According to harmonic transition-state theory on rev-vdW-DF2, the reaction H2* → 2 H* on Ru(0001) precovered with 6.9 Cl per nm² (1.02 nm² cell) (remark: this method missed its lab check on clean surfaces' barriers; any barrier to entering the layer is left out) has a log10(reaction probability per collision from the gas) at 300 °C, site blocking by the layer ignored of -1.8. At the harmonic transition-state theory on rev-vdW-DF2 level, the reaction Rh(acac)(cod)* → Rh(cyclo[CH2CH2CHCHCH2CHCHCH])(acac)* + H* on Rh(211) precovered with 7.9 NH per nm² (1.78 nm² cell, acac: acetylacetonate, cod: 1,5-cyclooctadiene) (remark: this method missed its lab check on clean surfaces' barriers; the surface itself rearranges; any barrier to entering the layer is left out; may be too fast, as any rise to the separated fragments isn't counted) shows a log10(reaction probability per collision from the gas) at 300 °C, site blocking by the layer ignored of -5.6.